Simulation summary

Within r2SCAN, Al2NiSc6 [P-62m] is found to have a ħω_p of 2.84 eV, a r.m.s. Fermi speed of 2.92 ×10⁵ m/s, a product of resistivity and mean free path of 20.5 ×10⁻¹⁶ Ω m², a minimum plasma energy ħω_p of 1.60 eV, an ωp,max of 4.38 eV and an electrical resistivity times electron mean free path (ρ·λ) for transport along the best axis of 9.44 ×10⁻¹⁶ Ω m².
Ga2AgCuY2 [P3m1] was studied in r2SCAN, where its ħω_p equals 3.73 eV, its r.m.s. Fermi speed equals 5.36 ×10⁵ m/s, its product of resistivity and mean free path equals 20.3 ×10⁻¹⁶ Ω m², its minimum plasma energy ħω_p equals 3.47 eV, its ωp,max equals 4.18 eV and its electrical resistivity times electron mean free path (ρ·λ) for transport along the best axis equals 14.0 ×10⁻¹⁶ Ω m².
Within r2SCAN, CuSeS [Pmn21] is found to have a ħω_p of 4.65 eV, a r.m.s. Fermi speed of 5.76 ×10⁵ m/s, a product of resistivity and mean free path of 13.4 ×10⁻¹⁶ Ω m², a minimum plasma energy ħω_p of 4.18 eV, an ωp,max of 5.00 eV and an electrical resistivity times electron mean free path (ρ·λ) for transport along the best axis of 11.6 ×10⁻¹⁶ Ω m².
Bi4In2MgBa2 [C2/m] was studied in r2SCAN+rVV10, where its ħω_p equals 3.45 eV, its r.m.s. Fermi speed equals 7.78 ×10⁵ m/s, its product of resistivity and mean free path equals 35.8 ×10⁻¹⁶ Ω m², its minimum plasma energy ħω_p equals 1.10 eV, its ωp,max equals 4.21 eV and its electrical resistivity times electron mean free path (ρ·λ) for transport along the best axis equals 22.5 ×10⁻¹⁶ Ω m².
AlAg [Pmmn] was studied in r2SCAN, where its ħω_p equals 6.64 eV, its r.m.s. Fermi speed equals 11.4 ×10⁵ m/s, its product of resistivity and mean free path equals 13.3 ×10⁻¹⁶ Ω m², its minimum plasma energy ħω_p equals 5.99 eV, its ωp,max equals 7.07 eV and its electrical resistivity times electron mean free path (ρ·λ) for transport along the best axis equals 12.0 ×10⁻¹⁶ Ω m².
Within r2SCAN, FePt2Ge [Fmmm] is found to have a ħω_p of 2.70 eV, a r.m.s. Fermi speed of 3.68 ×10⁵ m/s, a product of resistivity and mean free path of 26.7 ×10⁻¹⁶ Ω m², a minimum plasma energy ħω_p of 2.46 eV, an ωp,max of 2.97 eV and an electrical resistivity times electron mean free path (ρ·λ) for transport along the best axis of 21.4 ×10⁻¹⁶ Ω m².
Within r2SCAN, Pt7Al2Sn [I4/mmm] is found to have a ħω_p of 3.79 eV, a r.m.s. Fermi speed of 5.10 ×10⁵ m/s, a product of resistivity and mean free path of 19.7 ×10⁻¹⁶ Ω m², a minimum plasma energy ħω_p of 3.16 eV, an ωp,max of 4.07 eV and an electrical resistivity times electron mean free path (ρ·λ) for transport along the best axis of 17.6 ×10⁻¹⁶ Ω m².
GeAs3 [R-3m] was studied in r2SCAN+rVV10, where its ħω_p equals 4.58 eV, its r.m.s. Fermi speed equals 8.70 ×10⁵ m/s, its product of resistivity and mean free path equals 21.2 ×10⁻¹⁶ Ω m², its minimum plasma energy ħω_p equals 4.43 eV, its ωp,max equals 4.87 eV and its electrical resistivity times electron mean free path (ρ·λ) for transport along the best axis equals 18.2 ×10⁻¹⁶ Ω m².
Within r2SCAN, IrO2 [P42/mnm] is found to have a ħω_p of 3.96 eV, a r.m.s. Fermi speed of 3.70 ×10⁵ m/s, a product of resistivity and mean free path of 12.0 ×10⁻¹⁶ Ω m², a minimum plasma energy ħω_p of 3.23 eV, an ωp,max of 4.27 eV and an electrical resistivity times electron mean free path (ρ·λ) for transport along the best axis of 10.7 ×10⁻¹⁶ Ω m².
CuCoZr4As2 [Pm] was studied in r2SCAN, where its ħω_p equals 1.57 eV, its r.m.s. Fermi speed equals 1.67 ×10⁵ m/s, its product of resistivity and mean free path equals 37.1 ×10⁻¹⁶ Ω m², its minimum plasma energy ħω_p equals 1.16 eV, its ωp,max equals 1.78 eV and its electrical resistivity times electron mean free path (ρ·λ) for transport along the best axis equals 29.1 ×10⁻¹⁶ Ω m².
Within r2SCAN+rVV10, anti-Th3P4-type Bi3La4 is found to have a ħω_p of 1.22 eV, a r.m.s. Fermi speed of 1.69 ×10⁵ m/s, a product of resistivity and mean free path of 65.6 ×10⁻¹⁶ Ω m² and a current spin polarization of 17 %.
Within r2SCAN, K3Na2ZnF9 [P-3m1] is found to have a ħω_p of 0.74 eV, a r.m.s. Fermi speed of 0.57 ×10⁵ m/s, a product of resistivity and mean free path of 58.0 ×10⁻¹⁶ Ω m², a minimum plasma energy ħω_p of 0.27 eV, an ωp,max of 0.89 eV and an electrical resistivity times electron mean free path (ρ·λ) for transport along the best axis of 41.7 ×10⁻¹⁶ Ω m².
Within r2SCAN, In2Ag10Ca [Fmmm] is found to have a ħω_p of 5.38 eV, a r.m.s. Fermi speed of 8.72 ×10⁵ m/s, a product of resistivity and mean free path of 15.8 ×10⁻¹⁶ Ω m², a minimum plasma energy ħω_p of 5.20 eV, an ωp,max of 5.65 eV and an electrical resistivity times electron mean free path (ρ·λ) for transport along the best axis of 14.5 ×10⁻¹⁶ Ω m².
Within r2SCAN, NiWZr2 [P4/mmm] is found to have a ħω_p of 4.69 eV, a r.m.s. Fermi speed of 4.34 ×10⁵ m/s, a product of resistivity and mean free path of 10.3 ×10⁻¹⁶ Ω m², a minimum plasma energy ħω_p of 4.30 eV, an ωp,max of 4.87 eV and an electrical resistivity times electron mean free path (ρ·λ) for transport along the best axis of 9.12 ×10⁻¹⁶ Ω m².
Within r2SCAN, Zn2Cu2Ca [I4/mmm] is found to have a ħω_p of 6.70 eV, a r.m.s. Fermi speed of 8.67 ×10⁵ m/s, a product of resistivity and mean free path of 10.2 ×10⁻¹⁶ Ω m², a minimum plasma energy ħω_p of 5.76 eV, an ωp,max of 7.12 eV and an electrical resistivity times electron mean free path (ρ·λ) for transport along the best axis of 9.09 ×10⁻¹⁶ Ω m².
Within r2SCAN, Nb4FeGa [P4/mcc] is found to have a ħω_p of 1.80 eV, a r.m.s. Fermi speed of 1.49 ×10⁵ m/s, a product of resistivity and mean free path of 26.0 ×10⁻¹⁶ Ω m², a minimum plasma energy ħω_p of 1.72 eV, an ωp,max of 1.94 eV and an electrical resistivity times electron mean free path (ρ·λ) for transport along the best axis of 24.7 ×10⁻¹⁶ Ω m².